{"formula": "Fe7Co", "sg": "No. 47", "case": "in the unit cell of Fe7Pt", "xc": "DFT (PBEsol)", "average nearest-neighbor distance ⟨d_NN⟩ [Å]": 2.470, "mean distance between the cobalt site and the 14 closest atoms [Å]": 2.645}
{"formula": "In2AlAsSb2", "sg": "No. 22", "case": "+3% [001] uniaxial strain, lateral dimensions fixed", "xc": "r2SCAN meta-GGA", "average nearest-neighbor distance ⟨d_NN⟩ [Å]": 2.842, "shortest bond length from In to its first coordination sphere [Å]": 2.867, "longest In–neighbour distance in the first coordination sphere [Å]": 3.202}